Calculated properties

crystal, space group, system, method, result
HfIr5Al4, "P4/mmm, no. 123", +2.25% [001] uniaxial strain, TPSS, calculated bandgap energy 0.00 eV
In3GaSe3S, "Cm, no. 8", -2% (100) biaxial strain, r2SCAN0, calculated lowest direct bandgap 2.677 eV